Simulation summary

Task: estimate the DFT (r2SCAN) result for RhSbS (space group Pca21).
Answer: formation energy -0.67 eV/atom